transition-state theory on HSE06-D3(BJ)//r2SCAN+rVV10 (no better than guessing on published processes) gives the initial uptake of SiH4 with no inhibitor on Si(110), with one H on each top Si atom versus amorphous SiO2 with 4.1 OH per nm² (precursor at 10 Pa) (remark: r2SCAN+rVV10 missed its lab check on sticking probabilities; first steps on ideal surfaces, not a film's selectivity; one patch of a glass that a learned potential made; the slab has a lower form; this approach missed its lab check on selectivity; uptake on H-terminated Si(110) may be too low) a log10 of the uptake rate on H-terminated Si(110) over that on SiO2 (400 °C) of -7.3, a log10 of the uptake rate on H-terminated Si(110) over that on SiO2 (500 °C) of -6.1 and a log10 of the uptake rate on H-terminated Si(110) over that on SiO2 (600 °C) of -5.2.